Computed values

r2SCAN+rVV10 gives the etch step (*O)SiF3 + HF(g) + HF(g) → *OH + HF(g) + SiF4(g) (HF breaking the last Si-O back bond, with a second HF as the proton's relay; once the site has reacted with 1 HF) on F-terminated α-quartz SiO2(0001) (9.7 F/nm²) (A_cell = 1.44 nm²) (remark: this method missed its lab check on barriers; a higher saddle may lie on the way; the saddle covers only a later part of the step; the saddle covers only part of the step) a reverse barrier (from the adsorbed products) of 1.67 eV.
HSE06-D3(BJ)//r2SCAN+rVV10 gives the reaction GeH4(g) → GeH3* + H* (dissociative adsorption) at neighbouring atoms of two dimers in one row (bare Si and bare Si) on clean Si(001)-(2×1) (in-plane supercell area 2.36 nm²) (remark: r2SCAN+rVV10 missed its lab check on barriers; other bonds change too; the product isn't quite the equation's) a reverse barrier of 1.71 eV.